Computed values

[PBEsol] TiCo2As2 (#164), +1% uniaxial strain along [1-100]: D(E) averaged from about 0.2 eV below to about 0.2 eV above E_F = 0.812 states/eV per atom, energy relative to the unstrained structure = 0.581 meV/atom, uniaxial stress (tension positive) = 1.405 GPa